Simulation summary

At the ωB97X-D3(BJ) level, gaseous SbClBr (name: bromochloroantimony) shows a Sb-Cl distance of 2.326 Å, a Sb-Br distance of 2.467 Å and a Br-Sb-Cl angle of 98 degrees.
According to ωB97X-D3(BJ), gaseous SbCl2 (name: antimony dichloride) has a Sb-Cl distance (center to ligand) of 2.324 Å and a Cl-Sb-Cl angle of 98 degrees.
At the ωB97X-D3(BJ) level, gaseous SbCl2(NHMe)⁺ (doublet, cation of: dichloro(methylamido)antimony) (remark: the ion is at best metastable) shows a Sb-Cl distance (center to ligand) of 2.284 Å, a Sb-N distance of 2.199 Å, a Cl-Sb-Cl angle of 98 degrees and a Cl-Sb-N angle of 89 degrees.
According to ωB97X-D3(BJ), gaseous SbCl2(OMe)⁺ (doublet, cation of: dichloro(methoxo)antimony) has a Sb-Cl distance (center to ligand) of 2.276 Å, a Sb-O distance of 2.211 Å, a Cl-Sb-Cl angle of 98 degrees and a Cl-Sb-O angle of 90 degrees.
At the PBE0-D3(BJ) level, gaseous SbCl shows a Sb-Cl distance (centre to ligand) of 2.338 Å, an intrinsic atomic orbital charge on the central Sb of 0.34 e and a Bader charge on the central Sb of 0.55 e.